First-principles data

Within r²SCAN, Sr5Ga4 (C2/m) is found to have a number of electrons in occupied 4s states per Ga atom of 1.4, a barycentre of the filled part of the Ga 4s band referenced to the Fermi energy of -5.77 eV, a number of electrons in occupied 4p states per Ga atom of 3.0 and a barycentre of the filled part of the Ga 4p band referenced to the Fermi energy of -1.30 eV.